Simulation summary

| compound | system | functional | remark | change in apparent activation energy relative to the clean surface, both measured from the gas phase [eV] |
|---|---|---|---|---|
| H loss from SiH₃Cl* to give SiH₂Cl* and H* on the Si-terminated (101̄2) facet of TaSi₂ already carrying 6.5 I adatoms per nm² | surface cell area 1.53 nm² | rev-vdW-DF2 | this method missed its lab check on clean surfaces' barriers; the barrier may be far too high, as the path may not begin at the reactant's lowest pose; the surface itself rearranges; the layer rearranges into a higher form than its reference, and a lower one may exist; the search may have missed a lower arrangement of the layer; getting through the layer probably has a higher barrier; it binds differently on the clean surface | 1.63 |
| reaction Al(CH3)2Cl* → Al(CH3)Cl* + CH3* on Al-terminated γ-TiAl(110) precovered with 4.4 N(CH3)2 per nm² | surface cell area 1.37 nm² | r²SCAN+rVV10//rev-vdW-DF2 | the same calculation in rev-vdW-DF2 missed its lab check on clean surfaces' barriers; the slab's lower magnetic state isn't used; it binds differently on the clean surface | 1.62 |
| formation of CH₂CH₂OH* and H* from CH₃CH₂OH* on the Ir(111) slab with EtCp preadsorbed at a surface density of 1.9 nm⁻² | surface cell area 1.61 nm² | RPBE//rev-vdW-DF2 | it binds differently on the clean surface; the clean surface's cell may differ in width | 0.37 |
| H loss from AlH(CH₃)₂* to give Al(CH₃)₂* and H* on the Al-terminated (100) facet of RuAl already carrying 16.7 O adatoms per nm² | surface cell area 1.07 nm² | optB88-vdW//rev-vdW-DF2 | the same calculation in rev-vdW-DF2 missed its lab check on clean surfaces' barriers; the layer has a lower arrangement that the search missed; the surface itself rearranges; the layer rearranges into a lower form than its reference; only an estimate, as no saddle converged; it binds differently on the clean surface | -1.18 |
| reaction Ru(CH3C(CH)CHC(CH2)CH3)* → Ru* + CH3C(CH)CHC(CH2)CH3* on Ru(10-15) precovered with 13.3 O per nm² | surface cell area 1.35 nm² | r²SCAN+rVV10//rev-vdW-DF2 | the same calculation in rev-vdW-DF2 missed its lab check on clean surfaces' barriers; the layer rearranges into a higher form than its reference, and a lower one may exist; the search may have missed a lower arrangement of the layer; the clean surface was searched harder than the layer; it binds differently on the clean surface | 6.82 |
| the reaction Ru(dmbd)* → Ru(CH3C(CH)C(CH2)CH3)* + H* on Ru/Si-terminated CsCl-type RuSi(110) precovered with 14.4 Si per nm² | 0.97 nm² cell, dmbd: 2,3-dimethylbutadiene | r²SCAN+rVV10//rev-vdW-DF2 | the same calculation in rev-vdW-DF2 missed its lab check on clean surfaces' barriers; the barrier may be too high, as the path starts above the reactants' lowest state; the surface itself rearranges; the layer rearranges into a higher form than its reference, and a lower one may exist; the barrier may be too low, as DFT didn't follow the whole path; it binds differently on the clean surface | -0.39 |
| reaction ScCp3* → Sc(cyclo[CCHCHCHCH])Cp2* + H* on Al/Sc-terminated Al3Sc(111) precovered with 3.4 C2H5 per nm² | surface cell area 2.03 nm² | r²SCAN+rVV10//rev-vdW-DF2 | the same calculation in rev-vdW-DF2 missed its lab check on clean surfaces' barriers; the surface itself rearranges; the layer rearranges into a higher form than its reference, and a lower one may exist | 0.53 |
| the reaction HCOOH* → HCO* + OH* on Rh(111) precovered with 1.9 (EtCp) per nm² | 1.57 nm² cell | rev-vdW-DF2 | this method missed its lab check on clean surfaces' barriers; the clean surface's cell may differ in width | -0.04 |
| the reaction Ni(CH2CHCH2)(Cp)* → Ni(CH2CCH2)(Cp)* + H* on Ni-terminated δ-Ni2Si(100) (axes b < a < c) precovered with 7.6 H per nm² | 1.05 nm² cell | rev-vdW-DF2 | this method missed its lab check on clean surfaces' barriers; the surface itself rearranges; the layer rearranges into a higher form than its reference, and a lower one may exist; only an estimate, as no saddle converged; it binds differently on the clean surface | 0.82 |
| the reaction Mo(PF3)6* → Mo(PF3)5* + PF3* on Mo(110) precovered with 8.0 CO per nm² | 1.75 nm² cell | RPBE//rev-vdW-DF2 | the clean surface's value is doubtful | -0.64 |
| reaction Si2Cl6* → 2 SiCl3* on Ni/Si-terminated NiSi(111) precovered with 1.9 acac per nm² | 1.54 nm² cell, acac: acetylacetonate | rev-vdW-DF2 | this method missed its lab check on clean surfaces' barriers; DFT didn't follow the whole path; the clean surface's cell may differ in width; the clean surface's value is doubtful; further bonds break past the saddle; it binds differently on the clean surface | 0.36 |
| the reaction Co(iPr-amd)2* → Co(CH3CH(CH3)NC(CH3)NC(CH3)CH3)(iPr-amd)* + H* on Co/Si-terminated CoSi(100) precovered with 3.8 I per nm² | 1.56 nm² cell, iPr-amd: N,N'-diisopropylacetamidinate | optB88-vdW//rev-vdW-DF2 | the same calculation in rev-vdW-DF2 missed its lab check on clean surfaces' barriers; the program warned about an electronic state; the search may have missed a lower arrangement of the layer; it binds differently on the clean surface | 2.00 |